formula; case; theory; remark; result
amorphous indium gallium zinc oxide with an atomic ratio of In:Ga:Zn = 3:1:1; "In atom (bonded to 5 O; 3.82 Å from the defect) at interstitial H (charge -1; as H on metal; nearest metals Zn at 1.6 Å, In at 2.3 Å, In at 2.6 Å, Zn at 3.7 Å and Ga at 3.7 Å)"; HSE06 on r²SCAN geometries; "such values missed their lab check, which had only other elements; a learned potential made the glass; usually not the lowest form at this charge; includes a lasting rearrangement of the glass"; quadrupole coupling C_Q of ¹¹⁵In -207 MHz
amorphous indium zinc oxide with an atomic In:Zn ratio of 5:1; "In atom (with a share of the trapped electrons; neighbours O at 2.21, 2.26, 2.27 and 2.44 Å; nearest metal Zn at 2.73 Å; 2.05 Å from the defect) at an O vacancy (charge 0; the missing O was bonded to 2 In and 1 Zn; nearest metals Zn at 1.7 Å, In at 2.1 Å, In at 2.5 Å, Zn at 2.7 Å and In at 3.0 Å)"; LAK on r²SCAN geometries; "such values missed their lab check, which had only other elements; a learned potential made the glass; it may ionize in a larger cell"; "quadrupole coupling C_Q of ¹¹⁵In 232 MHz; field-gradient asymmetry η 0.81"